DFT results

r²SCAN+rVV10 gives an N atom (in a molecule with no bond to the surface; bonded to 2 H and C; accepting an H bond from O, donating an H bond to O) of intact adsorbed ethylenediamine on α-cristobalite SiO₂(101) with 4.9 Q³ silanols/nm² (coverage 0.61 per nm²) a minimum N–H bond length of 1.01 Å, a max. N-H bond distance of 1.02 Å, a N-C bond distance of 1.47 Å, a length of the hydrogen bond accepted from oxygen, measured between H and the acceptor of 1.63 Å, a donated H-bond length (H···O) of 2.10 Å and a height above the topmost non-hydrogen atom of the adsorbate-free surface of 1.3 Å.